| crystal | space group | method | remark | result |
|---|---|---|---|---|
| Pd3Cu3Au2 | Pmmm, no. 47 | r2SCAN | - | mean Pd Bader volume 15.3 Å^3; mean Cu Bader volume 11.2 Å^3; mean Au Bader volume 17.7 Å^3 |
| MnPdO4 | P21/c, no. 14 | r2SCAN+U | - | total magnetic moment per atom 0.00 μB/atom |
| NaPmBr4 | P2/m, no. 10 | r2SCAN+rVV10 shifted to the HSE06 gap | 4f levels left out | photon energy hν at the 1 per micron onset of direct absorption 4.59 eV; calculated optical absorption onset relative to E_g 0.38 eV; photon energy hν at the 10 per micron onset of direct absorption 5.33 eV; direct-transition absorption coefficient α(589 nm) 0.00 per μm; ideal solar cell efficiency η (thickness L = 0.5 μm, direct absorption) 0.0 % |
| RhPdP | F-43m, no. 216 | r2SCAN | - | interband imaginary permittivity ε″ at 0.5 eV 25; interband imaginary permittivity ε″ at 0.75 eV 20; interband imaginary permittivity ε″ at 1 eV 25; interband imaginary permittivity ε″ at 1.25 eV 22; interband imaginary permittivity ε″ at 1.5 eV 20; interband imaginary permittivity ε″ at 2 eV 18 |